First-principles data

amorphous ternary oxide containing indium and gallium in a mole ratio of 2 to 1, O atom (bonded to 1 In and 2 Ga; to 2 In and 2 Ga without the defect; 3.88 Å from the defect) at an O vacancy (charge 0; the missing O was bonded to 1 In and 2 Ga; nearest metals In at 1.5 Å, Ga at 1.9 Å, In at 3.2 Å, Ga at 3.2 Å and Ga at 3.4 Å) by LAK on r2SCAN geometries (remark: such values missed their lab check; a learned potential made the glass; includes a lasting rearrangement of the glass) -> NQCC C_Q for ¹⁷O 4.31 MHz
amorphous ternary oxide containing indium and gallium in a mole ratio of 1 to 1, O atom (bonded to 1 In and 3 Ga at 1.95 to 2.33 Å), melt-quench model no. 5, without defects by r2SCAN (remark: such values missed their lab check; a learned potential made the glass) -> NQCC C_Q for ¹⁷O 2.73 MHz, asymmetry η_Q of the quadrupole coupling tensor 0.50